{"formula": "silicon dangling bond back-bonded to three nitrogen atoms near the interface of Si₃N₄ on polar Al₀.₂₅Ga₀.₇₅N faces", "case": "5.1 Å into the amorphous Si3N4 from interface 2, the N face, (000-1), of Al0.25Ga0.75N against Si3N4, total charge 0, reaction: Si-H + HF → Si-F + H2", "xc": "HISS + transition-state theory with a kT/h prefactor", "remark": "one path at one site in one model; not checked against measurements", "log10 kf (kf in s⁻¹, ZPE-corrected) at 125 °C": -9.3, "log10 kf (kf in s⁻¹, ZPE-corrected) at 400 °C": 0.0, "zero-point-corrected log10 of the reverse reaction rate in s⁻¹ at 125 °C": 3.2, "zero-point-corrected log10 of the reverse reaction rate in s⁻¹ at 400 °C": 7.4}
{"formula": "subsurface interstitial O under the Al-terminated Al3Ta(110) surface", "case": "the most weakly bound atom of an adsorbed layer of 4.3 O atoms/nm² (3 per cell), with the others left on the surface, most stable site up to 2.15 Å deep", "xc": "r2SCAN+rVV10 on rescaled rev-vdW-DF2 geometries", "remark": "the same calculation in rev-vdW-DF2 missed its lab check on pure metals", "E − E(O on surface) [eV]": 2.16}
{"formula": "F on O's site in amorphous In-Ga-Zn oxide (In:Ga:Zn = 2:1:2)", "case": "mean over sites", "xc": "HSE06 (relaxed in HSE06)", "remark": "a learned potential made the glass; not checked against measurements; the sites that gave a value needn't be typical", "ΔE for filling V_O with ½F₂ (q = 0 → +1, EF = E_CBM, negative if favorable) [eV]": -4.42}
{"formula": "tantalum nitride", "sg": "P6̄m2, No. 187", "case": "Ag diffusion by exchange with a vacancy, at a Ta lattice site with a paired Ta vacancy, rich limits bounded by the pure elements or by spontaneously forming vacancies, no competing compounds included", "xc": "PBEsol on r2SCAN geometries", "remark": "the same calculation in r2SCAN missed its lab check; diffusion in real samples may be far faster", "Ea for diffusion, equilibrium cv, Ta-rich [eV]": 6.20, "Ea for diffusion, equilibrium cv, N-rich [eV]": 3.53}
{"formula": "boron nitride", "sg": "F4̄3m, No. 216", "case": "tensile loading in the [100] direction, uniaxial stress state", "xc": "r²SCAN", "remark": "past the first instability in r2SCAN", "shortest B–N bond length at peak stress among bonds present in the unstrained crystal [Å]": 1.84, "longest B-N distance at maximum stress among pairs that are neighbours in the undeformed lattice [Å]": 1.84}
{"formula": "gaseous W(OH)3", "case": "name: trihydroxotungsten", "xc": "ωB97X-D3(BJ)", "remark": "a ground state's spin is unsure", "W–O interatomic distance (central atom to ligand) [Å]": 1.913, "angle between two W–O bonds [deg]": 120}
{"formula": "4H-silicon carbide", "case": "Ni interstitial defect (Niᵢ), 4H polytype, charge +1, spin 1/2, about Cs symmetry, nucleus: Si with 4 C at 1.85 to 1.89 Å, 3.74 Å from the atom with the most spin", "xc": "DD-PBE0 on HSE06 geometries", "net spin within the atom's Voronoi cell [electrons]": 0.004}
{"formula": "Si(100)-(2×1), with one Cl on each dimer atom", "case": "I atom (in HfI3; bonded to Hf; one of 3 alike) of reacted HfI4 (split into ClHfI3 (with Cl from the slab, with no bond to the surface) and I (on Si)), coverage 0.85 per nm²", "xc": "r2SCAN on r2SCAN+rVV10 geometries", "remark": "other products may be lower", "ground-state QTAIM charge of I [e]": -0.47, "I Bader charge (core-hole state, incl. hole charge) [e]": 0.16, "adsorbate Bader electron gain in the core-hole state (overstates charge transfer)": 0.17}
{"formula": "Mo(110) slab with a p(2×1) array of O adatoms in threefold-coordinated hollows (½ monolayer)", "case": "O atom (in C5MoO5; bonded to C; 3.4 Å above the adsorbate-free surface's top heavy atom) of reacted Mo(CO)6 (split into C5MoO5 (on Mo and O) and CO (on Mo)), adsorbate coverage of 0.89 per nm²", "xc": "RPBE ΔSCF on r2SCAN+rVV10 geometries", "remark": "not checked against measurements; other products may be lower", "O 1s XPS chemical shift (work function of the adsorbate-free surface added) from O bound to C in gas-phase molybdenum hexacarbonyl [eV]": -2.12}
{"formula": "Ru(101̄1) with adsorbed cyclo-CCH(O)CH₂CHCHCH", "xc": "rev-vdW-DF2", "shortest O-Ru distance (adsorbate O, surface Ru) [Å]": 2.07, "shortest C-Ru distance (adsorbate C, surface Ru) [Å]": 2.09, "d(O–C) in the adsorbate [Å]": 1.45, "longest C–C bond in the adsorbed species [Å]": 1.54}
{"formula": "amorphous InGaZnO₄ with 6.9 OH groups per square nanometer", "case": "reaction O-H* + O-Zr(C5H5)(NMe2)2* → (O)2Zr(C5H5)(NMe2)* + HNMe2 (later ligand exchange; following O-H* + ZrCp(NMe2)3 → O-Zr(C5H5)(NMe2)2* + HNMe2; the grafted Zr is bonded to two O of the surface), surface cell area 1.16 nm²", "xc": "r2SCAN+rVV10", "remark": "one patch of a glass that a learned potential made", "qB(reacting O, TS) [e]": -1.31, "qB(reacting Ga, TS) [e]": 1.86, "qB(reacting H, TS) [e]": 0.57, "qB(reacting Zr, TS) [e]": 2.43, "qB(reacting N, TS) [e]": -1.22}
{"formula": "an isolated pair of neutral Rb and Te atoms", "case": "lowest electronic state found, classical scattering by the repulsive part of the potential, by centre-of-mass energy", "xc": "scalar-relativistic PBE0", "remark": "not checked against measurements", "σMT(E = 100 eV) [Å²]": 5.63, "σMT(E = 300 eV) [Å²]": 3.42, "σMT(E = 1000 eV) [Å²]": 1.85, "σMT(E = 3000 eV) [Å²]": 0.972}
{"formula": "two-atom system of uncharged Mn and W in free space", "case": "collision: head-on, energy: CM frame, electronic state: lowest found", "xc": "scalar-relativistic PBE0", "remark": "not checked against measurements", "turning-point distance for a collision energy of 300 eV [Å]": 0.838, "turning-point distance for a collision energy of 1000 eV [Å]": 0.634, "turning-point distance for a collision energy of 3000 eV [Å]": 0.4585}
{"formula": "bixbyite indium oxide", "case": "N interstitial defect (Nᵢ), charge 0, spin 1/2, about C1 symmetry, nucleus: In with 5 O at 2.11 to 2.21 Å and 1 N at 2.40 Å, 2.4 Å from the atom with the most spin", "xc": "r2SCAN on HSE06 geometries", "remark": "the isotropic part lacks core polarization", "A_iso(¹¹⁵In) [MHz]": 210, "¹¹⁵In anisotropic HF coupling A_aniso (A∥ = A_iso + 2A_aniso) [MHz]": 18.8}
{"formula": "a free-standing (210) film of 3 cation layers cut from antipolar orthorhombic (Pbca) HfO2", "case": "indexed on a 10.0 × 5.2 × 5.0 Å cell, bare", "xc": "one-shot HSE06 on r2SCAN+rVV10 orbitals and geometries", "remark": "this method missed its lab check; it may have no barrier to the lower form; only metastable; the k-mesh can miss a band edge", "ionization energy from the bulk VBM at the surface with the higher vacuum level [eV]": 6.92, "ionisation energy from the bulk band edge (face with the lower vacuum level) [eV]": 6.89}
{"formula": "wurtzite AlN with B on 4.17% of the cation sites", "case": "(0001) film at -1% biaxial strain, one quasi-random Al46B2N48 cell, lowest unconstrained path found for polarization reversal in 48 formula units", "xc": "GGA-PBEsol", "remark": "not checked against measurements", "polarization switching barrier [meV per formula unit]": 89.3}
{"formula": "ZnF₂ (110)", "case": "reaction Zn* + 2 F* + H2(g) → Zn vacancy + ZnHF(g) + HF(g) at a top Zn atom (originally bonded to 5 F), surface unit cell of 1.65 nm²", "xc": "HSE06-D3(BJ)//r2SCAN+rVV10", "remark": "r2SCAN+rVV10 missed its lab check on which materials etch", "overall energy of reaction per atom etched [eV]": 3.74}
{"formula": "amorphous Ta₂O₅ surface bearing 4.7 OH groups per nm²", "case": "reaction OH* + EtOH → OEt* + H2O (EtOH = ethanol), cell footprint 1.27 nm², gas pressure set to 10 Pa", "xc": "transition-state theory on r2SCAN+rVV10", "remark": "this method missed its lab check on sticking probabilities; one patch of a glass that a learned potential made; the slab has a lower form", "Arrhenius activation energy of the surface reaction starting from the adsorbed state at 250 °C [eV]": 0.63, "base-10 logarithm of the Arrhenius A factor for reaction from the adsorbed precursor state in s⁻¹ at 250 °C": 12.5, "log10[k(250 °C)/s⁻¹] for the adsorbed precursor state reacting": 6.5, "decadic logarithm of the reverse reaction rate constant, k in s⁻¹, at 250 °C": 8.5, "log10 of the fraction of impinging molecules that react at 250 °C": -0.4}
{"formula": "HF(ads) on Co(0001)", "xc": "detailed balance with unit sticking on optB88-vdW//rev-vdW-DF2", "remark": "the same calculation in rev-vdW-DF2 missed its lab check on binding energies", "log10 of the desorption rate constant in s⁻¹ at 200 °C": 11.6, "log10 of the desorption rate constant in s⁻¹ at 300 °C": 11.9, "log10 of the desorption rate constant in s⁻¹ at 400 °C": 12.0}
{"formula": "gaseous CrOBr3", "case": "name: tribromooxochromium", "xc": "ωB97X-D3(BJ)", "r(Cr-O) [Å]": 1.510, "center-to-ligand d_min(Cr–Br) [Å]": 2.245, "maximum centre-to-ligand Cr–Br distance [Å]": 2.264, "smallest angle between two Cr–Br bonds at the same Cr atom [deg]": 104, "maximum bond angle θ(Br-Cr-Br) [deg]": 115, "Br-Cr-O bond angle (min.) [deg]": 105}
{"formula": "PbPt₂O₄", "sg": "P1̄, No. 2", "case": "r2SCAN-optimized geometry with lattice parameters a < b < c", "xc": "r2SCAN + Boltzmann transport with a constant mean free path", "remark": "not checked against measurements", "transverse orbital magnetoresistance ratio averaged over three axes for field times mean free path of 100 T nm [%]": 1.9, "transverse orbital magnetoresistance ratio averaged over three axes for field times mean free path of 1000 T nm [%]": 44, "orbital Δρ/ρ (B ∥ I, three-axis average, Bℓ = 100 T nm) [%]": 0.84, "orbital Δρ/ρ (B ∥ I, three-axis average, Bℓ = 1000 T nm) [%]": 20}
{"formula": "180° DW on (100) in tetragonal PbTi₀.₆₆₇Zr₀.₃₃₃O₃", "case": "single random configuration of 180 sites", "xc": "PBEsol on r2SCAN+rVV10 geometries", "remark": "not checked against measurements; the walls aren't all flat; the path didn't fully converge", "mean energy barrier for one-step propagation of a planar domain wall [mJ/m²]": 50}
{"formula": "clean copper (111) surface", "case": "HfCl4 adsorbed on a full inhibitor layer of pyridine (bound by pyridine → C5H4N* + ½ H2; 4.7 per nm²), cell footprint 1.48 nm², gas pressure set to 10 Pa", "xc": "transition-state theory on rev-vdW-DF2//r2SCAN+rVV10", "remark": "not checked against measurements; with estimated vibrations", "log10 θ_mol,eq (fractional, non-reactive) at 250 °C": -10.2}
{"formula": "bond scission of adsorbed SiCl₂(CH₃)₂ that gives SiCl(CH₃)₂* and Cl* on iridium (111)", "xc": "harmonic transition-state theory on RPBE//rev-vdW-DF2", "base-10 logarithm of the per-site reverse rate constant in s⁻¹ at 300 °C and unit coverages": -0.5, "log10 of the reactive sticking probability at 300 °C": -16.2}